First-principles data

DFT-r2SCAN run on InGaZnO4 [No. 10], O_i-O_i complex, ordered Ga and Zn rows, Q = -2, site: O, coordination: 2 × Ga (d = 1.89–1.90 Å) + 2 × Zn (d = 1.99–2.34 Å) finished: partial charge q from Bader analysis of one O atom 1.3 Å away from the defect center, the lower in signed value of 2 types there = -1.30 e, Bader charge on a single O atom at 1.3 Å from the defect centre, the higher of 2 distinct values there = -0.73 e, q_Bader(Ga) for one atom 1.3 Å from the defect center = 1.93 e, q_Bader(O) for one atom 1.7 Å from the defect center = -0.72 e, q_Bader(Ga) for one atom 2.0 Å from the defect center = 1.96 e, q_Bader(O) for one atom 2.6 Å from the defect center = -1.29 e
r2SCAN on r2SCAN+rVV10 geometries run on amorphous SiO2 surface at a coverage of 4.1 Si-CH3 groups per nm², O atom (in O2; bonded to O, and to C of the surface) of reacted O3 (split into CH3O (with CH3 from the slab, with no bond to the surface) and O2 (on C and Si)), adsorbate coverage of 0.69 per nm² (remark: one small patch, and a learned potential made the glass; other products may be lower; less sure, as electrons probably drifted into a level that the hole pulls down) finished: Bader charge on core-ionised O, counting the hole's positive charge = -0.31 e, increase in the adsorbate's Bader electron population with the core hole (an overestimate of the charge transfer) = 0.34
r2SCAN on r2SCAN+rVV10 geometries run on hydroxylated monoclinic HfO2(-111) surface (2.3 terminal OH/nm², 2.3 bridging OH/nm²), surface O atom (bonded to 2 H and Hf; donating an H bond to O; 0.4 Å above the adsorbate-free surface's top heavy atom) beside reacted BuPO3H2 (split into C4H10O3P (on Hf) and H (on O)), adsorbate coverage of 0.76 per nm² (remark: other products may be lower) finished: Bader effective charge of oxygen in the ground state = -1.32 e, Bader charge on core-ionised O, counting the hole's positive charge = -0.85 e
DFT-r2SCAN run on anatase TiO2 [I41/amd], F on O's site next to a vacancy of Ti, charge -3 finished: average Bader charge of 2 O atoms 2.1 Å from the defect center = -0.99 e, q_Bader(Ti) for one atom 2.2 Å from the defect center = 2.32 e, q_Bader(Ti) for one atom 2.3 Å from the defect center = 2.31 e, average Bader charge of 2 O atoms 2.5 Å from the defect center = -1.01 e, average Bader charge of 4 O atoms 3.1 Å from the defect center = -1.18 e, q_Bader(O) for one atom 3.5 Å from the defect center = -1.05 e